Simulation summary

| compound | symmetry | case | method | remark | result |
|---|---|---|---|---|---|
| orthorhombic ThRu2B2 | Fddd, No. 70 | (001) facet, slab thickness = 10.0 Å | GGA-PBEsol | - | density of states within about 0.2 eV of the Fermi level 0.391 states/eV per atom |
| trigonal CaMg2Sb2 | P-3m1, No. 164 | (0001) facet, slab thickness = 14.9 Å | HSE06@PBE | - | electron affinity 2.3 eV |
| chalcopyrite LiInTe2 | - | substitutional nickel on the lithium site, substituted fraction x = 1/8 | PBEsol0 | - | net spin moment of the cell 1 μB; largest spin moment on one atom 0.927 μB |
| moissanite-6H (SiC) | - | substitutional nitrogen on the carbon site (site 2 of 3), 4.17% N doping | GGA-PBE | - | calculated gap between filled and empty levels 0.000 eV |
| CuAu-ordered GaAs0.5P0.5 | - | - | DFT-LDA | - | energy of mixing from GaP and GaAs in the F-43m structure 7.675 meV/atom |
| monoclinic Ta4MoWC2N4 | Cm, No. 8 | - | LAK | doubtful: it includes the strain energy of another functional's geometry | energy of formation -0.7 eV/atom |
| rhombohedral In4GaAs4Sb | R3m, No. 160 | (11-20) facet, slab thickness = 4.3 Å | GGA-PBEsol | - | surface energy 0.5 J/m2 |
| orthorhombic ordered Hf0.5Zr0.5O2 | Pmmn, No. 59 | (010) facet, slab thickness = 7.1 Å | r²SCAN | - | mean distance to the nearest neighbour 2.012 Å; distance between the film's outermost nuclei 5.662 Å; shortest distance between two atoms 1.981 Å |
| SnGe | F-43m | (110) surface, 11.0 Å film, hydrogen-capped | RPBE | - | ionization energy 4.4 eV |
| CsCl-type YCu | - | (110) facet, slab thickness = 9.7 Å | DFT-LDA | - | density of states within about 0.2 eV of the Fermi level 0.831 states/eV per atom |
| orthorhombic ordered W0.25Mo0.75O3 | Amm2, No. 38 | sheet, 2L | GGA-PBE | doubtful | ionization energy 8.1 eV |
| monoclinic HfPtSSe3 | Cm, No. 8 | sheet, 2L | r²SCAN | doubtful | ionization energy 5.6 eV |